At the r2SCAN level, ScCu₄In (No. 216) shows a formation energy per atom of -0.30 eV/atom.
At the HSE06+D3 level, Cd₂TeSe (No. 115) shows a formation energy per atom of -0.57 eV/atom.
According to r2SCAN, FeCrTeO₆ (No. 102) has a formation energy per atom of -1.68 eV/atom.
According to r2SCAN, LiAsTeO6 (P-31c) has a formation energy per atom of -1.37 eV/atom.
At the r2SCAN level, RhB (No. 187) shows a formation energy per atom of -0.28 eV/atom.
According to r²SCAN+rVV10, Rb₂Sn₂O₃ (No. 166) has a formation energy per atom of -1.62 eV/atom.
According to r2SCAN, SrIr₂Si₂ (No. 139) (no spin) has a formation energy per atom of -0.96 eV/atom.
At the r2SCAN level, Cd₄Te₂SeS (No. 121) shows a formation energy per atom of -0.65 eV/atom.
At the r2SCAN level, Ba₅Y₂Al₂ZrO₁₃ (No. 194) shows a formation energy per atom of -3.39 eV/atom.
At the r2SCAN level, Ti₂InC (No. 194) shows a formation energy per atom of -0.79 eV/atom.
According to r²SCAN+rVV10, Ba₁₁Cd₆Sb₁₂ (No. 12) has a formation energy per atom of -1.04 eV/atom.
At the r2SCAN level, SrCaTe2 (P-3m1) shows a formation energy per atom of -1.98 eV/atom.